Computed values

an extra Cl atom in amorphous TaN, mean over cells, at the most stable site; DFT-r2SCAN (remark: a most stable site has a host atom moved to another place, and a lower one may have been missed; a learned potential made the glass); distance from Cl to the nearest host atom 2.43 Å; coordination number of Cl 6.3
one additional Cl atom incorporated in an amorphous Ta36Si14N50 matrix, mean over cells, at the most stable site; DFT-r2SCAN (remark: a most stable site has a host atom moved to another place, and a lower one may have been missed; a learned potential made the glass); distance from Cl to the nearest host atom 2.54 Å; coordination number of Cl 8.7
one additional Cl atom incorporated in an amorphous Ru50Ta50 matrix, mean over cells, at the most stable site; DFT-r2SCAN (remark: a learned potential made the glass); distance from Cl to the nearest host atom 2.42 Å; coordination number of Cl 5.7
one additional Cl atom incorporated in an amorphous Ti35Si22N43 matrix, mean over cells, at the highest saddle of the easiest endless path; DFT-r2SCAN (remark: a learned potential made the glass); distance from Cl to the nearest host atom 2.39 Å; coordination number of Cl 8
one additional Cl atom incorporated in an amorphous Ta4N5 matrix, mean over cells, at the most stable site; DFT-r2SCAN (remark: a most stable site has a host atom moved to another place, and a lower one may have been missed; a learned potential made the glass); distance from Cl to the nearest host atom 2.43 Å; coordination number of Cl 7